Simulation summary

Formula	Space group	System	Functional	Remark	Result
trigonal Ag<sub>2</sub>Al<sub>7</sub>	P-31m	-	SevenNet-0 (machine-learned potential)	-	single-crystal elastic constant C44 16.05 GPa; polycrystalline Poisson's ratio ν (Hill average) 0.418; speed of sound (longitudinal, polycrystalline) 4.579 km/s; isotropic aggregate V<sub>S</sub> 1.723 km/s; Debye temperature from elastic wave velocities 227.8 K
Ti2VSn2S10	C2/m	-	r2SCAN meta-GGA	doubtful: the gap is so narrow that the bands may be crossed or inverted	computed electronic band gap 0.10 eV
rhombohedral FrKI₂ (112̄0) surface	R3̄m, rhombohedral	13.0 Å thick film	DFT (PBEsol)	-	ionization potential (IP) 5.19 eV
orthorhombic GePd<sub>5</sub>PtSi<sub>2</sub>	Amm2	(010) face, 16.7 Å thick	r2SCAN meta-GGA	-	workfunction 4.66 eV